Computed values

Crystal, Symmetry, Theory, Plasma frequency ωp [eV], Fermi velocity vF (rms) [×10⁵ m/s], Bulk resistivity × electron mean free path [×10⁻¹⁶ Ω m²], "ωp,min [eV]", Largest intraband plasma frequency [eV], Product of bulk resistivity and mean free path (ρ0λ) along the optimal axis [×10⁻¹⁶ Ω m²]
BaSbF, "P21/m, no. 11", r²SCAN+rVV10, 1.59, 5.53, 135, 0.40, 2.43, 67.1
Na2AgUSe4, "P2/m, no. 10", r²SCAN+rVV10, 1.20, 1.70, 65.7, 0.36, 1.49, 44.4
DyScSb, "P4/nmm, no. 129", r²SCAN+rVV10, 2.98, 3.69, 21.3, 1.69, 3.45, 16.1
RhPd6Ag, "P4/mmm, no. 123", r2SCAN, 4.90, 3.87, 10.3, 4.26, 5.20, 9.03
Y8Se, "P-62m, no. 189", r2SCAN, 1.34, 1.64, 49.8, 1.19, 1.60, 33.8
Sc2RuAg3, "P4/mmm, no. 123", r2SCAN, 5.00, 7.07, 14.7, 4.08, 6.46, 9.23
Ca4Au3Sn, "R-3m, no. 166", r2SCAN, 4.48, 7.41, 19.9, 4.44, 4.57, 19.5
Nb3V2Ge3, "P63/mcm, no. 193", r2SCAN, 2.04, 2.09, 27.2, 1.83, 2.40, 21.1
Ca2Pd3Au4, "Fmmm, no. 69", r2SCAN, 4.28, 6.75, 18.7, 3.99, 4.51, 15.7
Mn6Sn2CN, "P4/mmm, no. 123", r2SCAN, 3.37, 4.30, 19.9, 3.23, 3.64, 18.7
Ag5F, "Cm, no. 8", r2SCAN, 5.67, 9.27, 15.1, 4.42, 7.21, 9.35
Sr2Au4In3Ga, "P-4m2, no. 115", r2SCAN, 4.98, 7.37, 15.0, 3.29, 5.64, 11.6